Calculated properties

BEEF-vdW run on CuAu-ordered CuInSe₂ finished: calculated energy gap = 0.00 eV [experiment: CuInSe2 (chalcopyrite, I-42d): band gap = 1.04 eV]
HSE06 run on CoNiAlSi₂ (P2/m, no. 10), superlattice period 1 + 1 finished: calculated energy gap = 0.00 eV
HSE06 run on CsAg2BrCl2 (Cmcm) finished: calculated energy gap = 3.39 eV
GW (G0W0@PBEsol) run on PbCdSTe (R3m, no. 160) finished: calculated energy gap = 1.22 eV
r2SCAN run on CdTiAlGa (Pmm2, no. 25), superlattice period 2 + 2 finished: calculated energy gap = 0.00 eV
TM run on HfPdRuCu (P4/mmm, no. 123), superlattice period 1 + 1 finished: calculated energy gap = 0.00 eV
SCAN+rVV10 run on Ba₂PtCu (R3m, no. 160) finished: calculated energy gap = 0.00 eV
LDA run on simple hexagonal Sn finished: calculated energy gap = 0.00 eV [experiment: Sn (α, Fd-3m): band gap = 0.0 eV (300 K)]
HSE06 run on Ta (Im-3m) finished: calculated energy gap = 0.00 eV [experiment: band gap = 0 eV (a metal, no gap)]
r2SCAN run on VMoNi₄ (Pmmm, no. 47), superlattice period 1 + 1 finished: calculated energy gap = 0.00 eV
WC run on CoNi (P4/nmm) finished: calculated energy gap = 0.00 eV
HSE06+D3 run on VSe₂H, 2D sheet, parallel-stacked bilayer, Se on top of V finished: calculated energy gap = 1.85 eV